Simulation summary

Calculations on GeH3Cl [Cmc21] with rev-vdW-DF2 yield a lattice energy of 42.6 kJ mol⁻¹. Calculations on monoclinic C6H2F4 [P2_1/c, no. 14] with r2SCAN+D4 yield a lattice energy of 55.8 kJ mol⁻¹ and a crystal lattice energy with the vdW correction omitted of 25.1 kJ mol⁻¹.